According to r2SCAN, the (001) face of Y2BiO2 (I4/mmm) has a γ_surf of 1.0 J m-2.